Simulation summary

compound, system, method, remark, "ΔE(X_Co, interface) vs. main interface site [eV]", energy of an interstitial at the interface relative to the main interface site [eV], "substitutional impurity energy on the cobalt site in the bulk region of CoSi2, referenced to the principal interface site [eV]"
"CoSi2(001)/Si(001) interface containing a half-occupied Co plane, with Sc substituted for Co", impurity sheet density 1.69×10¹⁴ cm⁻², HSE, another sort of site lies lower; the contact is strongly strained; a lone dopant may differ; an idealized interface; the same calculation in r2SCAN failed its lab check, 0.00, -0.65, 2.57